Sc5Pt4Si (space group P4/mmm) was studied in MS-B86bl (remark: doubtful), where its electronic DOS in a window of about ±0.2 eV centered on the Fermi energy equals 0.463 states/eV per atom.